Simulation summary

At the DD-r2SCAN + one-dimensional multiphonon theory with HSE06 coupling level, the Au_Si defect in 4H-silicon carbide (Si(h) site, total magnetization 1 μ_B (q = -2) and 0 μ_B (q = -3)) (remark: such values missed their lab check badly, and real capture can be far faster) shows a direct MPE electron capture cross section at room temperature (initial charge -2) of 6.1e-20 cm².

At the r2SCAN + one-dimensional multiphonon theory with HSE06 coupling level, the Te_O defect in m-zirconium dioxide (at the O site with 3 Zr neighbors (average distance 2.09 Å), spin moment 1 μB in the +1 charge state and 0 μB in the 0 charge state) (remark: it has rearranged away from the named sites; one charge is never the lowest (negative U); from an extrapolated curve; other routes probably dominate; such values missed their lab check badly, and real capture can be far faster) shows a direct MPE electron capture cross section at room temperature (initial charge +1) of 9.2e-18 cm².

According to HSE06 + one-dimensional multiphonon theory, C on Si's site next to interstitial H in β-Si3N4 in P63/m (net spin 1 μB at charge 0 and 0 μB at charge -1, in a metastable form at charge -1) (remark: one charge is never the lowest (negative U); it has rearranged away from the named sites; from an extrapolated curve; other routes probably dominate; depends on where the coupling is taken; such values missed their lab check badly, and real capture can be far faster) has a direct nonradiative multiphonon hole capture cross section at room temperature, initial charge state -1 of 2.6e-22 cm², a direct nonradiative multiphonon hole capture cross section at T = 150 K, initial charge state -1 of 2.4e-22 cm², a direct nonradiative multiphonon hole capture cross section at T = 450 K, initial charge state -1 of 6.8e-22 cm², a hole trapping coefficient at room temperature via direct multiphonon emission, trap charge state -1 prior to capture of 3e-15 cm³/s and a thermal activation energy of σp near 300 K, hole capture by the defect in charge state -1 of 0.04 eV.

At the DD-r2SCAN + one-dimensional multiphonon theory with HSE06 coupling level, the Ir_i defect in low quartz (silica) (spin-polarized, total moment 1 μB at charge state 0 and 0 μB at charge state -1) (remark: depends on where the coupling is taken; such values missed their lab check badly, and real capture can be far faster) shows a direct MPE electron capture cross section at room temperature (initial charge 0) of 2.9e-22 cm².

At the HISS + one-dimensional multiphonon theory with HSE06 coupling level, Rh on Al's site in alpha-Al2O3 in R-3c (net spin 2 μB at charge +2 and 1 μB at charge +1) (remark: depends on where the coupling is taken; such values missed their lab check badly, and real capture can be far faster) shows a direct nonradiative multiphonon hole capture cross section at room temperature, initial charge state +1 of 6.2e-20 cm².

According to HISS + one-dimensional multiphonon theory with HSE06 coupling, the Li_Hf defect in monoclinic hafnia (spin-polarized, total moment 3 μB at charge state +2 and 2 μB at charge state +1) (remark: the same atoms are lower as another defect; the spin is unsure; the host also self-traps holes; from an extrapolated curve; such values missed their lab check badly, and real capture can be far faster) has a direct nonradiative multiphonon hole capture cross section at room temperature, initial charge state +1 of 1.9e-17 cm².

At the HISS + one-dimensional multiphonon theory with HSE06 coupling level, the Pt_i defect in wurtzite gallium nitride (spin-polarized, total moment 1 μB at charge state +1 and 0 μB at charge state 0) (remark: from an extrapolated curve; such values missed their lab check badly, and real capture can be far faster) shows a direct nonradiative multiphonon hole capture cross section at room temperature, initial charge state 0 of 1.1e-19 cm².

According to HSE06 + one-dimensional multiphonon theory, a V_O-V_O pair in monoclinic gallium(III) oxide (at O sites with 3 Ga neighbors (average 1.91 Å) and 3 Ga neighbors (average 1.87 Å), spin moment 1 μB in the +1 charge state and 0 μB in the 0 charge state, with the 0 charge state in a metastable structure) (remark: one charge is never the lowest (negative U); such values missed their lab check badly, and real capture can be far faster) has a direct MPE electron capture cross section at room temperature (initial charge +1) of 1.3e-13 cm², a direct MPE electron capture cross section at 150 K (initial charge +1) of 2.8e-13 cm², a direct MPE electron capture cross section at 450 K (initial charge +1) of 7.7e-14 cm², a direct multiphonon rate coefficient for electron capture at room temperature into the defect with initial charge q = +1 of 2.8e-06 cm³/s and a thermal activation energy of σn near 300 K, electron capture at q = +1 of -0.03 eV.

At the r2SCAN + one-dimensional multiphonon theory with HSE06 coupling level, a S_Si-V_Si pair in silicon-I (spin-polarized, total moment 1 μB at charge state +1 and 0 μB at charge state 0) (remark: the spin is unsure; a lower electronic state was found; the carrier changes its orbital on the way; from an extrapolated curve; other routes probably dominate; such values missed their lab check badly, and real capture can be far faster) shows a direct MPE electron capture cross section at room temperature (initial charge +1) of 1.3e-13 cm².

According to HSE06 + one-dimensional multiphonon theory, the Re_Ge defect in alpha-germanium (spin-polarized, total moment 1 μB at charge state 0 and 0 μB at charge state -1) (remark: from an extrapolated curve; other routes probably dominate; such values missed their lab check badly, and real capture can be far faster) has a direct nonradiative multiphonon hole capture cross section at room temperature, initial charge state -1 of 3.5e-19 cm², a direct nonradiative multiphonon hole capture cross section at T = 150 K, initial charge state -1 of 4.8e-19 cm², a direct nonradiative multiphonon hole capture cross section at T = 450 K, initial charge state -1 of 2.7e-19 cm², a hole trapping coefficient at room temperature via direct multiphonon emission, trap charge state -1 prior to capture of 6.5e-12 cm³/s and a thermal activation energy of σp near 300 K, hole capture by the defect in charge state -1 of -0.01 eV.

According to DD-r2SCAN + one-dimensional multiphonon theory with HSE06 coupling, the Pt_Ga defect in InGaZnO4 (IGZO) in P2/m (cation-ordered structure, total magnetic moment 1 μB for q = 0 and 0 μB for q = -1) (remark: such values missed their lab check badly, and real capture can be far faster) has a direct MPE electron capture cross section at room temperature (initial charge 0) of 2.1e-14 cm².

According to HSE06 + one-dimensional multiphonon theory, interstitial H in zinc-blende SiGe in F-43m (an ordered alloy, net spin 0 μB at charge +1 and 1 μB at charge 0, in a metastable form at charge 0) (remark: one charge is never the lowest (negative U); from an extrapolated curve; other routes probably dominate; such values missed their lab check badly, and real capture can be far faster) has a direct MPE electron capture cross section at room temperature (initial charge +1) of 2.9e-15 cm², a direct MPE electron capture cross section at 150 K (initial charge +1) of 1.1e-15 cm², a direct MPE electron capture cross section at 450 K (initial charge +1) of 6.1e-15 cm², a direct multiphonon rate coefficient for electron capture at room temperature into the defect with initial charge q = +1 of 5.9e-08 cm³/s and a thermal activation energy of σn near 300 K, electron capture at q = +1 of 0.05 eV.